First-principles data

| Compound | Symmetry | Functional | Remark | Electron band mass [mₑ] |
|---|---|---|---|---|
| monoclinic CdN6 | #5 | HISS+SOC | - | 1.01 |
| Mg2ZnCd2S2Te3 | Cm | LDA | - | 0.12 |
| Sn3Si2 | R3m | HISS | - | 0.15 |
| Pb6STe5 | P-3m1 | optB86b-vdW | doubtful | 0.14 |
| trigonal MgZn3Se2Te2 | #156 | PBEsol+D3 | - | 0.09 |
| triclinic HfS2BrCl | #1 | r²SCAN+D3(BJ) | doubtful | 2.64 |
| RbLiHgSe2 | I-4m2 | r2SCAN | - | 0.17 |
| Mg3CdO4 | R-3m | PBEsol | - | 0.33 |
| Mg2Zn3O5 | Imm2 | HSE06 | - | 0.30 |
| rhombohedral KTlPb2Br6 | #146 | PBEsol | - | 0.70 |
| monoclinic Ge2Zn3O5 | #8 | PBEsol | - | 0.61 |
| triclinic K6B2SbAsP2 | #1 | r2SCAN | - | 0.72 |
| rhombohedral strontium carbonate | #160 | mBJ | - | 1.77 |
| tetragonal CaMgSe2 | #123 | WC | doubtful | 0.28 |
| orthorhombic Tl4Au4Se2TeS | #44 | r2SCAN | - | 0.34 |
| PbHg3S4 | I-42m | PBEsol | doubtful | 0.29 |